Calculated properties

protactinium dicarbide (space group I4/mmm, #139), (101) face, terminated by half a plane of Pa over C; r²SCAN; surface energy 2.32 J/m²
Lu2SiO5 (space group P21/c), neutral Si vacancy, Si-rich; r²SCAN; Δμ_tot 0.0 μB
CuPt-ordered Ga2AsP, H in an interstitial position, growth conditions giving the lowest defect formation energy; r2SCAN with HSE06 band edges; defect formation energy E^f for a mid-gap Fermi level 2.30 eV
Sc7GeS5 (space group Cmcm, #63), (001) face, terminated by half a plane of S over Sc, S and Sc; r²SCAN; isotropic surface stress f (tensile positive) 1.2 N/m
MgGeTeO6 (space group P-31c, #163), Ge-on-Te antisite; r2SCAN with HSE06 band edges (remark: further charges may be stable); luminescence band width at 300 K for capture of an electron by the defect with charge -1 0.70 eV
SnP4O11 (space group Cmce, #64), (110) face, terminated by O (out of PO2) over PO (out of PO2) and PO2, from the bulk band edges; r²SCAN; ionization potential (IP) 7.94 eV
SrCaSe2 (space group P4/nmm, #129), Ca self-interstitial; r2SCAN+rVV10 with HSE06 band edges (remark: further charges may be stable); no. of unpaired electrons for defect charge +2 0.00; no. of unpaired electrons for defect charge +1 1
Ga1.5Sc0.5O3 (space group C2/m), random alloy; r²SCAN; ΔHf -2.47 eV atom⁻¹